HSE06 predicts that Lu<sub>3</sub>TlC [Pm-3m, no. 221] has a DOS near E<sub>F</sub> (about ±0.4 eV) of 0.104 states/eV per atom.

LDA gives Sb<sub>Ni</sub> in A15 V<sub>3</sub>Ni (1 in 8) a DOS near E<sub>F</sub> (about ±0.4 eV) of 1.309 states/eV per atom.

PBEsol gives B<sub>P</sub> (site 1 of 3) in Ta<sub>5</sub>NbAs<sub>3</sub>P<sub>3</sub> [P3m1, no. 156] (1 in 9) a DOS near E<sub>F</sub> (about ±0.4 eV) of 0.386 states/eV per atom.

LDA gives 1T-zirconium ditelluride [P-3m1, no. 164] a DOS near E<sub>F</sub> (about ±0.4 eV) of 0.308 states/eV per atom.

HSE06 predicts that Si<sub>i</sub>[0] in La<sub>2</sub>Ru<sub>5</sub>Si<sub>4</sub> [Fmmm, no. 69] (33-atom cell) (remark: doubtful: the average over energy may be far from the value at the Fermi level itself, and can even change the other way) has a DOS near E<sub>F</sub> (about ±0.4 eV) of 0.219 states/eV per atom.

PBEsol+SOC predicts that PoSe [P4/mmm, no. 123] has a DOS near E<sub>F</sub> (about ±0.4 eV) of 0.651 states/eV per atom.

LDA gives As<sub>S</sub> (site 3 of 4) in niobium disulphide [P-6m2, no. 187] (1 in 24) a DOS near E<sub>F</sub> (about ±0.4 eV) of 0.714 states/eV per atom.

BEEF-vdW gives DyPdBi [F-43m] a DOS near E<sub>F</sub> (about ±0.4 eV) of 1.738 states/eV per atom, a spin polarization P close to the Fermi level of -82.21 % and a largest single-site spin moment (m<sub>max</sub>) of 4.588 μ_B.

HSE12s predicts that La<sub>2</sub>Cu<sub>2</sub>P<sub>3</sub> [P-1, no. 2] has a DOS near E<sub>F</sub> (about ±0.4 eV) of 0.054 states/eV per atom.

r²SCAN gives Ti<sub>W</sub> (14-fold site) in A15 tungsten (3.12% Ti) a DOS near E<sub>F</sub> (about ±0.4 eV) of 0.413 states/eV per atom.

LDA predicts that the Ni<sub>2</sub>Se<sub>3</sub>(0001) surface [R-3c, no. 167] (13.0 Å film) has a DOS near E<sub>F</sub> (about ±0.4 eV) of 0.603 states/eV per atom.

LDA predicts that Ag<sub>Si</sub> in Ru<sub>2</sub>Si [Pnma, no. 62] (1 in 8) has a DOS near E<sub>F</sub> (about ±0.4 eV) of 0.914 states/eV per atom.

LDA predicts that C<sub>i</sub>[0] in Mn<sub>2</sub>Fe<sub>3</sub>Ga<sub>3</sub> [Pmmm, no. 47] (32-atom cell) has a DOS near E<sub>F</sub> (about ±0.4 eV) of 0.804 states/eV per atom, a spin polarization P close to the Fermi level of -41.27 % and a largest single-site spin moment (m<sub>max</sub>) of 2.549 μ_B.

HSE06 gives Pb<sub>Ir</sub> (site 2 of 2) in TaIr [Pmma, no. 51] (1 in 12) a DOS near E<sub>F</sub> (about ±0.4 eV) of 0.586 states/eV per atom.

PBEsol gives nickeline (nickel arsenide) a DOS near E<sub>F</sub> (about ±0.4 eV) of 0.574 states/eV per atom.

LDA predicts that P<sub>O</sub> (site 1 of 3) in YIrO<sub>5</sub> [C2/c, no. 15] (1 in 20) has a DOS near E<sub>F</sub> (about ±0.4 eV) of 0.655 states/eV per atom.

HSE06 gives Xe<sub>i</sub>[0] in Sr<sub>2</sub>AuGa<sub>4</sub>Ge<sub>3</sub> [P-4m2, no. 115] (40-atom cell) a DOS near E<sub>F</sub> (about ±0.4 eV) of 0.241 states/eV per atom.

TM predicts that LaSnO [P4/nmm] has a DOS near E<sub>F</sub> (about ±0.4 eV) of 0.259 states/eV per atom.

MS1 predicts that Na<sub>V</sub> in L10 VIr (1 in 16) has a DOS near E<sub>F</sub> (about ±0.4 eV) of 0.999 states/eV per atom.

MS-B86bl gives B2 ruthenium monosilicide a DOS near E<sub>F</sub> (about ±0.4 eV) of 0.129 states/eV per atom.

PBEsol gives Mo<sub>7</sub>CrN<sub>8</sub> [P3m1, no. 156] a DOS near E<sub>F</sub> (about ±0.4 eV) of 0.436 states/eV per atom.

HSE06 gives Nb<sub>Si</sub> (next to 4 Hf and 4 Si) in hafnium disilicide [C2/c, no. 15] (1 in 20) a DOS near E<sub>F</sub> (about ±0.4 eV) of 0.266 states/eV per atom.

GFN1-xTB (tight binding) predicts that Nb2WMoS8 [Pm] has a DOS near E<sub>F</sub> (about ±0.4 eV) of 0.639 states/eV per atom.

r²SCAN gives Pt substituting for Ir in Ti4IrAu [P4/mmm] (1 in 4) a DOS near E<sub>F</sub> (about ±0.4 eV) of 0.567 states/eV per atom.